We ran HSE06 hybrid DFT on AlWO4 (C2/m) (temperature: 300) and found that its κ_L along c at room temperature (HSE06, phonon BTE) is 26.95 W/(m K). We ran HSE06 hybrid DFT on Y2Si7O2 (R-3m, #166) (temperature: 300) and found that its κ_L along c at room temperature (HSE06, phonon BTE) is 6.85 W/(m K).